Computed values

At the r2SCAN molecular dynamics level, the recoil ejection of AlBr from the surface of initially clean Al(111) surface with Br at a coverage of 3.6 × 10¹⁴ cm⁻² (collective kick of the AlBr unit (shared ligands in) along the surface normal, outward, 9 Al–Al and 1 Br–Al bonds to the surface, Al at −2.66 Å relative to the highest atom, 0.83 nm² cell, 0 K, one 3.212 eV trajectory) shows a force on AlBr at 260.97 fs (positive back toward the surface) of 0.27 eV/Å and a force on AlBr at 373.94 fs (positive back toward the surface) of 0.01 eV/Å.